Computed values

formula, symmetry, system, functional, remark, result
Li₂ScZrSb₈O₁₅N, #5, -, r2SCAN+rVV10, -, theoretical bandgap 2.5 eV
Au₃Hg, #51, -, r2SCAN meta-GGA, -, "current spin polarization P (majority minus minority) 0.00 %; lowest Drude plasma frequency in any crystal direction 5.10 eV; maximum directional plasma frequency ωp,max 6.80 eV; electron mean free path–resistivity product λρ_0 14.8 10⁻¹⁶ Ω m²; ρλ along the best axis 12.6 10⁻¹⁶ Ω m²; product of bulk resistivity and mean free path along the least favourable axis 17.9 10⁻¹⁶ Ω m²"
PdSe, P42/m, -, r2SCAN meta-GGA, -, ΔHf -0.4 eV/atom
Fe₂SiS₄(210), #111, -, r2SCAN meta-GGA, perhaps lowered by a distortion, surface energy σ 0.6 J/m^2
C16H20B2N2, P-1, -, HSE06 hybrid DFT, -, theoretical lowest direct bandgap 2.54 eV
HgSn₂Se₃, #12, -, r2SCAN+rVV10, -, ΔHf -0.4 eV/atom
Ge4SiTe5, R3m, -, r2SCAN+rVV10, -, volume per atom 27 Å³ per atom
LuPd₂Ag₂, #65, spin-orbit: if heavy, "the bands' velocities (r2SCAN, with PBEsol's spin-orbit correction)", -, r2SCAN plasma energy including any spin-orbit correction 3.89 eV